Calculated properties

When an interstitial nitrogen atom paired with an interstitial oxygen atom (N_i–O_i) in Si (charge -1, Cs symmetry, local vibrational mode: the 3rd highest of 5, mainly a stretch of Si-N) is calculated with DFT-r2SCAN, the isotopic shift in harmonic frequency on replacing the defect's ¹⁴N with ¹⁵N is -20.1 1/cm and the ²⁸Si→³⁰Si isotope shift of the harmonic frequency for one Si atom 1.75 Å from the defect's N is -4.6 1/cm.